Simulation summary

B solute atom in the Σ7 (321)/[-111] symmetric tilt GB in face-centred cubic Ir, one solute atom per 0.83 nm²
functional: r²SCAN
remark: this method missed its lab check
solute binding energy at the most stable site relative to an interstitial site in bulk Ir, negative if bound: -1.63 eV